With r2SCAN+rVV10, we obtain for monoclinic K₃AuH₂ (space group #11) a CBM effective mass of 0.68 m_0.